1. VPd11 (space group Cmmm), (010) surface, 5.8 Å film: r2SCAN DOS within ~0.2 eV of EF 1.218 states/eV per atom
2. Pt2ZnGa2 (space group P4/mbm), (100) surface, 13.9 Å film: vdW-DF-C09 DOS within ~0.2 eV of EF 0.367 states/eV per atom
3. BaTiNiAs2, (100)-cut slab, ca. 12 Å thick, outermost titanium exchanged for tantalum: PBEsol DOS within ~0.2 eV of EF 0.467 states/eV per atom, spin polarisation of the electronic states near the Fermi level -0.75 %, maximum atom-resolved spin moment 0.424 μB
4. Au5Zn2Ga2, (001)-cut slab, approximately 10 Å thick, indexed in the ordered unit cell, with Pt on the outermost Au sites: PBEsol DOS within ~0.2 eV of EF 0.251 states/eV per atom
5. ScNiCu (space group I4mm): PBEsol DOS within ~0.2 eV of EF 0.737 states/eV per atom, mean carrier speed at the Fermi energy 3.286 10⁵ m/s, polycrystalline shear modulus in the Voigt-Reuss-Hill approximation 33.04 GPa, E_VRH 91.18 GPa, c11 141.5 GPa, c12 131.5 GPa
6. RuCo2Ni (space group R3m), (11-20) surface, 7.6 Å film: PBEsol DOS within ~0.2 eV of EF 1.435 states/eV per atom, spin polarisation of the electronic states near the Fermi level -33.04 %, maximum atom-resolved spin moment 1.876 μB
7. Ti2NbRu3, (110) film, about 9 Å thick ({110} on the underlying cubic axes), with Ir for the outermost Ru: r2SCAN DOS within ~0.2 eV of EF 0.477 states/eV per atom
8. Ti2TaMn3 (space group P4/mmm): N12 DOS within ~0.2 eV of EF 0.988 states/eV per atom
9. orthorhombic VCoGe (space group Pnma), (100) slab, film 8.9 angstroms in thickness: BEEF-vdW DOS within ~0.2 eV of EF 0.645 states/eV per atom
10. LaAu4 (space group I4/mmm), (001) surface, 9.7 Å film: HSE06 DOS within ~0.2 eV of EF 0.297 states/eV per atom
11. orthorhombic BaPtNiAl5 (space group Imm2), (100) slab, film 6.2 angstroms in thickness: r2SCAN DOS within ~0.2 eV of EF 0.561 states/eV per atom
12. SbVO4 (space group P21/c), (001) surface, 7.7 Å film: PBEsol (remark: not the ground state) DOS within ~0.2 eV of EF 0.346 states/eV per atom, spin polarisation of the electronic states near the Fermi level 86.50 %, maximum atom-resolved spin moment 1.074 μB
13. tetragonal CaIr2SiGe (space group I4mm), (100) slab, film 8.2 angstroms in thickness: v2-sregTM DOS within ~0.2 eV of EF 0.398 states/eV per atom
14. AgAuS2 (space group C2/m), (010) surface, 3.6 Å film: LDA DOS within ~0.2 eV of EF 0.709 states/eV per atom
15. Ru4CuAl5, (110) film, about 9 Å thick ({310} on the underlying cubic axes), with Ir for the outermost Ru: HSE12s DOS within ~0.2 eV of EF 0.255 states/eV per atom
16. orthorhombic NbSn (space group Cmcm), (001) slab, film 11.1 angstroms in thickness: r2SCAN+D3(BJ) DOS within ~0.2 eV of EF 0.510 states/eV per atom
17. tetragonal La2NiAl4Ge2 (space group I4/mmm), (100) slab, film 6.3 angstroms in thickness: r2SCAN DOS within ~0.2 eV of EF 0.388 states/eV per atom
18. tetragonal LaAg2SnGe (space group I4mm), (100) slab, film 8.8 angstroms in thickness: PBEsol DOS within ~0.2 eV of EF 0.529 states/eV per atom
19. trigonal H2CoO2 (space group P-3m1), two-dimensional crystal, 1L nanosheet: rMGGAC (remark: doubtful: the run may have ended in a false, metastable or unconverged electronic or spin state) DOS within ~0.2 eV of EF 0.947 states/eV per atom
20. orthorhombic LaRu2B2 (space group Fddd), (010) slab, film 9.1 angstroms in thickness: HSE06 DOS within ~0.2 eV of EF 0.370 states/eV per atom
21. tetragonal MgTi2Mo (space group P4/mmm), (110) slab, film 9.1 angstroms in thickness: PBEsol DOS within ~0.2 eV of EF 1.223 states/eV per atom
22. cubic Rh3Ga (space group Pm-3m), (111) slab, film 13.1 angstroms in thickness: HSE06 DOS within ~0.2 eV of EF 0.653 states/eV per atom
23. orthorhombic Y3Co (space group Pnma), (100) slab, film 3.4 angstroms in thickness: MS1 DOS within ~0.2 eV of EF 1.089 states/eV per atom
24. tetragonal Sc5In4Ga (space group P4/mmm): PBEsol DOS within ~0.2 eV of EF 0.878 states/eV per atom, polycrystalline shear modulus in the Voigt-Reuss-Hill approximation 42.34 GPa, E_VRH 107.1 GPa, c11 118.0 GPa, c12 40.36 GPa, c13 65.53 GPa